Task: estimate the DFT-r2SCAN result for C at a vacancy of Ni near Ni on Si's site in NiSi2 (space group Fm-3m) (remark: not checked against measurements; the real crystal may never be dilute in its defects; may not be converged with the cell's size; may depend on the cell's size).
Answer: ΔEf relative to substitutional C on the Si sublattice -0.71 eV